PET-OMAD-S (machine-learned potential) gives ordered Si₀.₅Ge₀.₅ (No. 53) a heat of formation of 0.01 eV per atom.